Calculated properties

When a neutral native Sn interstitial in SnSr$_2$I$_6$ (No. 166) (36-site supercell, all Δμ = 0 relative to the elemental phases) is calculated with PET-OMat-S+D3(BJ) (machine-learned potential), the ΔE$_f$ is 2.4 eV.
When a neutral La vacancy defect in LaLiGe$_2$ (No. 62) (32-site supercell, all Δμ = 0 relative to the elemental phases) is calculated with HSE06 (remark: doubtful: it includes the strain energy of another functional's geometry), the ΔE$_f$ is 3.8 eV.
We ran HSE06 on a neutral As vacancy (site 1 of 2) in Sc4As3Se (Cmmm) (32-atom cell, from the pure elements) (remark: doubtful: it includes the strain energy of another functional's geometry) and found that its ΔE$_f$ is 3.9 eV.
We ran PBEsol on a neutral O interstitial in Ni3Fe (Cm) (32-atom cell, Ni-rich) and found that its ΔE$_f$ is 0.2 eV.
When a neutral Pt vacancy (site 1 of 3) in Pt5Sn (Cmmm) (36-atom cell, Sn-rich) is calculated with PBEsol, the ΔE$_f$ is -0.1 eV.
When a neutral Bi-on-La antisite in BiLaO$_2$Te (No. 107) (25-site supercell, all Δμ = 0 relative to the elemental phases) is calculated with LDA (remark: doubtful: it includes the strain energy of another functional's geometry), the ΔE$_f$ is 5.3 eV.
We ran HSE06 on a neutral B-on-N antisite in Ti$_2$BN (No. 63) (32-site supercell, all Δμ = 0 relative to the elemental phases) (remark: doubtful: it includes the strain energy of another functional's geometry) and found that its ΔE$_f$ is 2.3 eV.
When a neutral Ge vacancy in AgInGeO4 (I-4) (28-atom cell, from the pure elements) is calculated with PBEsol, the ΔE$_f$ is 8.5 eV.